formula, space group, system, functional, remark, hole effective mass (harmonic mean over directions) [mₑ]
Ge5Si2, R3m, at 6 GPa, DFT-PBEsol, doubtful: the gap is so narrow that the bands may be inverted, 0.117